DFT results

When SrGa2S4 [Fddd] (at 300 K) is calculated with DFT-r2SCAN, the phonon frequency below which 50% of the heat is carried is 34 cm^-1 and the phonon frequency below which 90% of the heat is carried is 71 cm^-1.